Computed values

At the r2SCAN level, La3Ga2Ge3 (Cmcm, #63) shows an interband contribution to ε2 at 3 eV of 15 and an interband contribution to ε2 at 5 eV of 9.5.
At the r2SCAN level, AcAg2 (P6/mmm, #191) shows a Fermi-level DOS including spin-orbit effects of 0.55 per eV per atom.
At the r²SCAN shifted to the HSE06 gap level, Ba3Bi2F12 (P1) shows a real part of the refractive index at 589 nm with the electric field 47° off the b axis of 1.63, a n (λ = 589 nm, E at 21° to a) of 1.65 and a n(589 nm) at 7° from c of 1.66.
According to r2SCAN, Zr2FeCo (Fm-3m) has a logarithmic volume derivative of the magnetic moment of 2.14 and a bulk modulus of elasticity of 133 GPa.
At the r2SCAN level, NaAgV2O4F4 (P2/c, #13) shows a formation enthalpy of -2.55 eV per atom.
According to r2SCAN, ScNi15Ge4 (P4/mmm, #123) has a ⟨V_Bader⟩(Sc) of 9.1 Å³, a ⟨V_Bader⟩(Ni) of 11.1 Å³ and a ⟨V_Bader⟩(Ge) of 12.4 Å³.
According to r2SCAN, LaMg2Ga2 (P4/mmm) has an unscreened Drude plasma frequency ħω_p of 5.17 eV, a lowest principal unscreened plasma frequency of 4.78 eV, a lowest bulk plasmon energy of 12.20 eV, a Q_LSP (−ε′/ε″) at 633 nm of 0.64, a total solar absorptance of an opaque surface of 37 % and a daylight transmission at 10 nm thickness of 31 %.
At the r2SCAN level, BaMg2Au2Ga2 (R-3m, #166) shows a plasma energy of 4.69 eV, a root mean square (RMS) electron velocity on the Fermi surface of 5.80 ×10⁵ m/s, a ρ·λ of 14.9 ×10⁻¹⁶ Ω m², an ωp,min of 2.31 eV, a highest plasma frequency ωp in any direction of 5.51 eV and a figure of merit ρλ along the optimal transport axis of 11.3 ×10⁻¹⁶ Ω m².
At the r²SCAN+rVV10 level, C9H12N2O3 (P-1, #2) shows a calculated direct-gap volume deformation potential aV of 0.00 eV and a bulk modulus of elasticity of 14.3 GPa.
At the r2SCAN level, La6N5S (C2/m, #12) shows an abs. cross section per particle volume (small sphere in water, 400–700 nm) of 8.1 μm²/μm³ and an abs. cross section per particle volume (small sphere in water, 700–1350 nm) of 12 μm²/μm³.
At the r2SCAN level, Ba2Pd3Ga4Sn (P-4m2, #115) shows a spectral reflectance R(λ) at 450 nm of 49 %, a spectral reflectance R(λ) at 550 nm of 59 %, a spectral reflectance R(λ) at 633 nm of 65 % and a spectral reflectance R(λ) at 650 nm of 65 %.
At the r2SCAN level, Y2Pd4GaAl3 (P-4m2, #115) shows a minimum Pd–Al interatomic distance of 2.42 Å, a minimum Pd–Ga interatomic distance of 2.52 Å and a minimum Y–Pd interatomic distance of 3.23 Å.
According to r2SCAN, VCr3Mn4 (Pmmm, #47) has a vanadium 3d occupation number per atom of 4.0, an occupied V 3d band center relative to the Fermi level of -2.01 eV, a chromium 3d occupation number per atom of 5.1, an occupied Cr 3d band center relative to the Fermi level of -2.79 eV, a manganese 3d occupation number per atom of 5.6 and an occupied Mn 3d band center relative to the Fermi level of -3.41 eV.
At the HSE06 level, Rb2KZnBr5 (I4/mcm, #140) shows a calculated band gap Eg of 4.80 eV.
According to r2SCAN, SrMn2P2 (I4/mmm, #139) has a rate of change of the band gap with pressure of -44.8 meV/GPa, a calculated derivative of the band gap with respect to ln V of 2.45 eV, a calculated direct-gap volume deformation potential aV of 2.23 eV, a logarithmic volume derivative of the magnetic moment of 0.47 and a bulk modulus of elasticity of 54.7 GPa.
According to r²SCAN with spin–orbit coupling, RbNa2LaCl6 (R3, #146) has a r2SCAN Eg w/ SOC of 4.97 eV.
At the r2SCAN level, La3CoGa3Sn2 (P-62m) shows a lanthanum 5d occupation number per atom of 2.2, an occupied La 5d band center relative to the Fermi level of -2.12 eV, a lanthanum 4f occupation number per atom of 0.2, an occupied La 4f band center relative to the Fermi level of -1.44 eV, a cobalt 3d occupation number per atom of 7.8 and an occupied Co 3d band center relative to the Fermi level of -1.61 eV.
According to r²SCAN+rVV10, RbCaNdCl6 (P-31c, #163) has an average volume per atom of 33.3 Å3/atom.
According to r²SCAN+rVV10, C22H24N4O4Zn (P-1, #2) has an electron effective mass of 8.20 m_e.
According to r2SCAN, CaIn2O4 (Pnma, #62) has a formation enthalpy of -2.26 eV per atom.
According to r2SCAN, YCoIrSi2 (I-4m2) (remark: metallic, and in good metals electrons carry most of the heat) has an electronic thermal conductivity κe at 300 K estimated using the Wiedemann-Franz law of 49 W/(m·K), a B/G ratio of 1.58, a longitudinal speed of sound of 6.09 km/s, a transverse wave speed cT of 3.57 km/s, an average sound velocity of 3.96 km/s, a Debye temp. of 473 K and a κ_min of 1.2 W/(m·K).
At the r2SCAN level, ZnMnN (R3m, #160) shows an electric field gradient (EFG) Vzz at zinc nuclei of -10.1 ×10²¹ V/m², an EFG asymmetry parameter η at the Zn site of 0.08, an abs(CQ) for Zn of 29.9 MHz, a max. NQR freq. (Zn) of 8.97 MHz, an electric field gradient (EFG) Vzz at manganese nuclei of -3.10 ×10²¹ V/m² and an EFG asymmetry parameter η at the Mn site of 0.35.
At the HSE06 level, La2MgMoO6 (P-1) shows a largest sphere-integrated Mo moment magnitude of 1.04 Bohr magnetons.
At the r2SCAN level, La4MgIn12 (Im-3m) shows a lanthanum 5d occupation number per atom of 2.3, an occupied La 5d band center relative to the Fermi level of -2.10 eV, a lanthanum 4f occupation number per atom of 0.1, an occupied La 4f band center relative to the Fermi level of -1.10 eV, an indium 5s occupation number per atom of 1.2 and an occupied In 5s band center relative to the Fermi level of -5.35 eV.